Simulation summary

| formula | system | functional | remark | ΔG of the reactant complex vs. separated reactants (25 °C) [kJ mol⁻¹] | ΔG_TS1 relative to the sum of the isolated reactants (Si–O bond making, T = 25 °C) [kJ mol⁻¹] | G_rel of the intermediate (adduct, 25 °C, separated reactants as reference) [kJ mol⁻¹] | Gibbs energy of the Si–F cleavage transition state (TS2) at 25 °C measured from the reactants at infinite separation [kJ mol⁻¹] | ΔG_PC relative to isolated reactants (T = 25 °C) [kJ mol⁻¹] |
|---|---|---|---|---|---|---|---|---|
| aqueous cleavage of the Si-F bond of Si(SiH3)3-F (a cluster model of silicon after a halogen's etch) by HO2⁻ (keeping its O-O bond) | 1 M etchant, 3 more waters treated explicitly, associative channel | r2SCAN-D4/SMD//B3LYP-D4 | this method missed its lab check | 17.2 | 34.4 | -27.4 | 0.2 | -18.5 |